First-principles data

With PET-OMat-S+D3(BJ) (machine-learned potential), we obtain for a neutral antimony-on-indium antisite defect (Sb$_{In}$) (site 4 of 6) in Al2 In6 P7 Sb1 [No. 160] (48-atom supercell, referenced to the pure elements) an energy of formation of 1.08 eV.
With DFT-PBEsol, we obtain for La2 Mg3 Sr1 [No. 123] an E$_{form}$ of -0.08 eV/atom.
With hybrid DFT (HSE06), we obtain for lanthanum replacing yttrium (La$_{Y}$) in Bi1 Cu1 Ge1 Y2 [No. 194] (site fraction 1/12) an electronic density of states near the Fermi level (within about 0.4 eV) of 0.180 states/eV per atom.
Calculations on a 2D form of H1 Se2 Y1 [No. 11] (N = 2 layers) with vdW-DF2 yield an EA of 4.24 eV.